Calculations on Ca4Zn3HgAs4 (space group P1) with r²SCAN yield an average distance between Hg and its 4 nearest neighbours of 2.781 Å.
With r²SCAN, we obtain for CdHgZnSe3 (space group No. 8) an average distance between Hg and its 4 nearest neighbours of 2.653 Å and an average distance between Cd and its 4 nearest neighbours of 2.631 Å.
Calculations on Cd2MgHg2ZnS6 (space group No. 8) with HSE yield an average distance between Hg and its 4 nearest neighbours of 2.551 Å and an average distance between Mg and its 4 nearest neighbours of 2.457 Å.
With r²SCAN, we obtain for Cd5HgSe2Te4 (space group C2) an average distance between Hg and its 4 nearest neighbours of 2.776 Å and an average distance between Cd and its 4 nearest neighbours of 2.784 Å.